At the DFT (r2SCAN) level, La2Rh3ZnGe4 (P-4m2, #115) shows a lattice constant a of 4.330 Å and a lattice constant c of 10.09 Å.